DFT results

Task: estimate the PET-OMat-S (machine-learned potential) result for ordered Cd₀.₆₂₅Hg₀.₃₇₅Te [No. 6] (54% unlike-species pairs, Pm ordering).
Answer: configurational energy relative to the ordered Pm structure containing 33% unlike pairs 1.202 meV per atom